DFT results

Q: What does HSE give for Pt6Cu5Sb (space group Immm) (remark: doubtful: it includes the strain energy of another functional's geometry)?
A: The E_form is -0.31 eV per atom.

Task: estimate the r2SCAN+rVV10 result for LiCsSeO4 (space group F-43m).
Answer: E_form -1.59 eV per atom

Q: What does r2SCAN-L give for HfNi2Ge2 (space group P4/nmm) (remark: doubtful: it includes the strain energy of another functional's geometry)?
A: The E_form is -0.42 eV per atom.

Q: What does GGA-PBEsol give for La5Pb2O12 (space group C2/m)?
A: The E_form is -2.56 eV per atom.

Q: What does MACE-MPA-0 (machine-learned potential) give for Co4W3VGe4 (space group Pm)?
A: The E_form is -0.11 eV per atom.

Task: estimate the r²SCAN result for beta-quartz silica.
Answer: E_form -3.05 eV per atom
Experimentally, SiO2 (α-quartz, P3121) has a formation enthalpy of -217 kcal/mol (298 K).

Q: What does HSE give for BaI4 (space group P-1)?
A: The E_form is -1.31 eV per atom.

Task: estimate the GGA-PBEsol result for NdSbTe (space group P4/nmm).
Answer: E_form -1.19 eV per atom

Q: What does WC give for Pd4CaSr3P4 (space group Pmm2) (remark: doubtful: it includes the strain energy of another functional's geometry)?
A: The E_form is -1.08 eV per atom.

Q: What does PET-OMAD-S (machine-learned potential) give for PtIr2 (space group P-3m1)?
A: The E_form is 0.03 eV per atom.

Q: What does MACE-MPA-0+D3(BJ) (machine-learned potential) give for Zr3S2Se4 (space group P3m1)?
A: The E_form is -1.45 eV per atom.

Q: What does BEEF-vdW give for Pt3CoHf12 (space group Fm-3)?
A: The E_form is -0.35 eV per atom.

Task: estimate the LDA result for SnGeSi2O8 (space group P1) (remark: doubtful: it includes the strain energy of another functional's geometry).
Answer: E_form -2.33 eV per atom

Task: estimate the GGA-PBEsol result for Zn4Ni4Co4ZrHf3 (space group P-43m).
Answer: E_form -0.35 eV per atom

Task: estimate the r²SCAN result for Zn3CuHf4 (space group P4/mmm).
Answer: E_form -0.19 eV per atom

Task: estimate the PBEsol+D3 result for AlTlSe2 (space group I4/mcm).
Answer: E_form -0.77 eV per atom

Task: estimate the optB88-vdW result for a sheet of Nb2CSTe (space group P3m1) (1 layer) (remark: doubtful: it includes the strain energy of another functional's geometry).
Answer: E_form -0.75 eV per atom

Task: estimate the GGA-PBEsol result for Co2CaBP (space group I4mm).
Answer: E_form -0.69 eV per atom

Task: estimate the PET-OMat-S (machine-learned potential) result for Sn2NiBa (space group R-3m).
Answer: E_form -0.46 eV per atom

Task: estimate the r2SCAN+D3(BJ)-ATM result for CuI2Br (space group P21/m).
Answer: E_form -0.43 eV per atom

Task: estimate the HSE result for Ca2La2InSnGe4 (space group P2/m) (remark: doubtful: it includes the strain energy of another functional's geometry).
Answer: E_form -0.73 eV per atom

Task: estimate the GGA-PBEsol result for RbCrSe2 (space group R-3m).
Answer: E_form -0.76 eV per atom

Q: What does HSE give for Co4NiAl5 (space group P4/mmm) (remark: doubtful: it includes the strain energy of another functional's geometry)?
A: The E_form is -0.49 eV per atom.

Q: What does r²SCAN give for Ca6Pt2Au (space group P-31m)?
A: The E_form is -0.68 eV per atom.